Computed values

Q: What does DFT-LDA give for polar orthorhombic (Pca21) Hf0.5Zr0.5O2 with Si on 9.38% of the cation sites (stress-free, one quasi-random Zr15Hf14Si3O64 cell, single domain, axis 1 the long one and 3 along the polarization as counted from fluorite) (remark: not checked against measurements)?
A: The stress-form piezoelectric constant (e31) is -1.66 C/m2, the stress-form piezoelectric constant (e32) is -1.48 C/m2, the stress-form piezoelectric constant (e15) is -0.27 C/m2 and the stress-form piezoelectric constant (e24) is 0.97 C/m2.

Q: What does DFT (PBEsol) give for polar orthorhombic (Pca21) ZrO2 with Gd on 6.25% of the cation sites and compensating vacancies on 1.56% of the O sites ((001) film at -1% biaxial strain, one quasi-random Zr30Gd2O63 cell, single domain, axis 1 the long one and 3 along the polarization as counted from fluorite) (remark: not checked against measurements)?
A: The stress-form piezoelectric constant (e31) is 0.12 C/m2, the stress-form piezoelectric constant (e32) is -1.56 C/m2, the stress-form piezoelectric constant (e15) is 0.07 C/m2 and the stress-form piezoelectric constant (e24) is 1.01 C/m2.

Q: What does HSE06 hybrid DFT give for Hf0.5Zr0.5O2 in the polar orthorhombic Pca2_1 structure with Gd replacing 6.25% and Sc replacing 6.25% of the cations, charge-balanced by vacancies on 3.12% of the O sites (zero external stress, one Hf14Zr14Gd2Sc2O62 SQS supercell, one domain, index 1 for the long axis and 3 for the polar axis, pointing along P relative to fluorite) (remark: not checked against measurements; the polar phase is strongly distorted)?
A: The stress-form piezoelectric constant (e31) is 0.21 C/m2, the stress-form piezoelectric constant (e32) is -0.52 C/m2, the stress-form piezoelectric constant (e15) is 0.21 C/m2 and the stress-form piezoelectric constant (e24) is 0.82 C/m2.

Task: estimate the r2SCAN meta-GGA result for polar orthorhombic (Pca21) HfO2 with Sc on 18.8% of the cation sites and compensating vacancies on 4.69% of the O sites (zero external stress, one Hf26Sc6O61 SQS supercell, one domain, index 1 for the long axis and 3 for the polar axis, pointing along P relative to fluorite) (remark: not checked against measurements; the polar phase is strongly distorted; a more distorted form of the stress-free polar phase is lower).
Answer: stress-form piezoelectric constant (e31) -0.01 C/m2, stress-form piezoelectric constant (e32) -0.79 C/m2, stress-form piezoelectric constant (e15) 0.06 C/m2 and stress-form piezoelectric constant (e24) 0.82 C/m2

Q: What does HSE06 hybrid DFT give for (Ca, Nb)-codoped w-GaN with Ca on 33.3% and Nb on 16.7% of cation sites (no applied stress, one SQS realization with cell contents Ga24Ca16Nb8N48, uniformly poled (one domain)) (remark: not checked against measurements)?
A: The stress-form piezoelectric constant (e31) is -0.28 C/m2, the stress-form piezoelectric constant (e15) is -0.16 C/m2 and the e31,f is -0.36 C/m2.

Q: What does DFT-LDA give for wurtzite AlN with Be on 12.5% of the cation sites and Zr on 12.5% of the cation sites (stress-free, one quasi-random Al36Be6Zr6N48 cell, single domain) (remark: not checked against measurements; linear only in small strains)?
A: The stress-form piezoelectric constant (e31) is -0.82 C/m2, the stress-form piezoelectric constant (e15) is -0.28 C/m2 and the e31,f is -2.00 C/m2.

Task: estimate the r2SCAN meta-GGA result for wurtzite-structure AlN with 41.7% of its cation sites occupied by Sc ((0001) film, equibiaxial strain -1%, one SQS realization (Al28Sc20N48), single polarization domain) (remark: not checked against measurements).
Answer: stress-form piezoelectric constant (e31) -0.74 C/m2, stress-form piezoelectric constant (e15) -0.27 C/m2 and e31,f -2.26 C/m2

Task: estimate the DFT (PBEsol) result for ZrO2 in the polar orthorhombic Pca2_1 structure with Y replacing 6.25% and Ga replacing 6.25% of the cations, charge-balanced by vacancies on 3.12% of the O sites (zero external stress, one Zr28Y2Ga2O62 SQS supercell, one domain, index 1 for the long axis and 3 for the polar axis, pointing along P relative to fluorite) (remark: not checked against measurements).
Answer: stress-form piezoelectric constant (e31) 0.54 C/m2, stress-form piezoelectric constant (e32) -1.33 C/m2, stress-form piezoelectric constant (e15) 0.01 C/m2 and stress-form piezoelectric constant (e24) 0.89 C/m2